When Sn_W+V_Se defect complex in free-standing 2H-WSe<sub>2</sub> single layer is calculated with hybrid DFT (HSE06) (remark: not checked against measurements), the formation energy when neutral (from α-Sn, bcc W and solid Se) is 6.24 eV.